First-principles data

## Ga5 In1 Sb6 in P3m1
r²SCAN results
remark: without LO-TO splitting
maximum zone-center phonon frequency (no LO-TO splitting): 221 cm^-1

## cupric molybdate-III in P-1, -3% biaxial strain in the (010) plane
PET-OMat-S (machine-learned potential) results
remark: not the ground state; without LO-TO splitting
maximum zone-center phonon frequency (no LO-TO splitting): 811 cm^-1